Calculated properties

rhombohedral GeSi$_{7}$C$_{8}$ in R3m, +1.6% biaxial strain in the (0001) plane
functional: r2SCAN
lattice strain perpendicular to the (0001) planes: -0.283 %

rhombohedral intermetallic Co$_{2}$NiCu$_{2}$ in R3m, -0.5% biaxial strain in the (0001) plane
functional: PBEsol
lattice strain perpendicular to the (0001) planes: 0.304 %